reaction Mo((CH3)3CN)2(N(CH3)2)2* → Mo((CH3)3CN)2(N(CH3)2)* + N(CH3)2* on Mo(110) precovered with 2.3 (CH3)3CN per nm², in-plane cell area 1.75 nm²; r2SCAN+rVV10//rev-vdW-DF2 (remark: the same calculation in rev-vdW-DF2 missed its lab check on clean surfaces' barriers); activation barrier from the adsorbed reactant 0.53 eV; energy of the transition state relative to the gas-phase reactant -1.80 eV; energy of the transition state less that on the clean surface, both relative to the gas 2.74 eV
cyclo[CH₂CH₂CH₂CH₂CH₂CH₂] surface species on iridium (100); detailed balance with unit sticking on rev-vdW-DF2 (remark: this method missed its lab check on binding energies); log10 of the desorption rate constant in s⁻¹ (200 °C) 7.4; log10 of the desorption rate constant in s⁻¹ (300 °C) 8.8; log10 of the desorption rate constant in s⁻¹ (400 °C) 9.7